DFT results

When tetragonal Co2 Lu3 Zn1 in P4/mmm is calculated with GAM, the net magnetic moment is 0.13 μB/atom.
We ran DFT (PBEsol) on cubic Al2 Pu1 in Fd-3m (remark: not the ground state) and found that its net magnetic moment is 1.83 μB/atom.
We ran DFT-LDA on tetragonal Mn1 Na2 Sn1 Te4 in P-4 and found that its net magnetic moment is 0.00 μB/atom.
When orthorhombic Ir1 Nb2 O8 Ru1 in Imm2 (biaxially strained by +1% in the (001) plane) is calculated with TM, the net magnetic moment is 0.08 μB/atom.